Calculated properties

| crystal | symmetry | system | functional | remark | result |
|---|---|---|---|---|---|
| NbW5V2 | I4/mmm | - | PET-OMAD-S (machine-learned potential) | - | softest optical mode frequency at q = 0 (negative if unstable) 134.8 cm-1 |
| BrNTi | R-3m | uniaxial strain ∥ [11-20]: -1% | optB88-vdW | - | softest optical mode frequency at q = 0 (negative if unstable) 80.73 cm-1 |
| HfSe6TiZr | P3m1 | using the HfZrTiS6 cell parameters | rVV10 | - | softest optical mode frequency at q = 0 (negative if unstable) 34.15 cm-1 |
| I6RbSbZn | P312 | - | r2SCAN | - | softest optical mode frequency at q = 0 (negative if unstable) 21.47 cm-1; orientationally averaged electronic relative permittivity εr,∞ 4.354; mean long-wavelength refractive index 2.087; birefringence Δn (ne − no) -0.379 |
| BaCrO6SrTa | F-43m | at 8 gigapascals | r2SCAN | not the ground state | softest optical mode frequency at q = 0 (negative if unstable) 82.01 cm-1 |
| AgCuF6 | R-3 | biaxially strained by +2.4% in the (11-20) plane | SevenNet-0 (machine-learned potential) | - | softest optical mode frequency at q = 0 (negative if unstable) 35.57 cm-1 |
| AlCo2Si | Fm-3m | biaxially strained by +0.8% in the (110) plane | r2SCAN | - | softest optical mode frequency at q = 0 (negative if unstable) 242.3 cm-1 |
| CaMgO6Pd2 | Amm2 | - | PBEsol | - | softest optical mode frequency at q = 0 (negative if unstable) 119.7 cm-1 |